[PBE] HfNbO4 (P-4m2): density of states within about 0.2 eV of the Fermi level = 0.665 states/eV per atom
[RPBE] zinc-blende InAs, -4.5% biaxial strain in the (001) plane: lowest optical phonon at the zone centre (negative if imaginary) = 201.7 cm⁻¹
[SevenNet-0 (machine-learned potential)] NbW (Cmmm): bulk modulus = 248 GPa
[r2SCAN] rock-salt RbCl (Fm-3m): melting point = 899.8 K [experiment: melting point 990 K (NaCl structure)]